formula; symmetry; functional; result
paramelaconite (Cu4O3); -; r2SCAN meta-GGA; nearest-neighbour bond length d(Cu–O) 1.83 angstrom
YbCu4Cd; F-43m; r2SCAN meta-GGA; "closest Cu–Cu contact distance 2.51 angstrom; nearest-neighbour bond length d(Cu–Cd) 2.95 angstrom; nearest-neighbour bond length d(Yb–Cu) 2.96 angstrom"
Ba8ZrTi7O24; I4mm; r2SCAN meta-GGA; "nearest-neighbour bond length d(Ti–O) 1.81 angstrom; nearest-neighbour bond length d(Zr–O) 2.03 angstrom; nearest-neighbour bond length d(Ba–O) 2.78 angstrom"
GdNiO3; Pnma; r2SCAN meta-GGA; "nearest-neighbour bond length d(Ni–O) 1.93 angstrom; nearest-neighbour bond length d(Gd–O) 2.29 angstrom"
La6CN2; C2/m; r2SCAN+rVV10; "nearest-neighbour bond length d(La–N) 2.51 angstrom; nearest-neighbour bond length d(La–C) 2.59 angstrom"
AgBiS2; R-3m; r2SCAN meta-GGA; "nearest-neighbour bond length d(Ag–S) 2.79 angstrom; nearest-neighbour bond length d(Bi–S) 2.84 angstrom"